DFT results

DFT-r2SCAN predicts that Sr₂Y₄Au₄ZnAgIn₆ (#44) (fixed Ca₂Y₄Au₄ZnAgIn₆ cell) has a nearest-neighbor distance averaged over all atoms of 2.909 angstrom and a mean bond length between the Sr site and its 11 nearest neighbours of 3.247 angstrom.

DFT-r2SCAN predicts that Pd₃Mn₇ (#12) (remark: doubtful: it relaxed to a cell whose proportions differ from the given one's by over 8%) has a DOS near EF (about ±0.2 eV) of 0.579 states/eV per atom, an electron spin polarization in an energy window around EF of -49.54 % and a largest local magnetic moment (spin contribution) of 4.119 μ_B.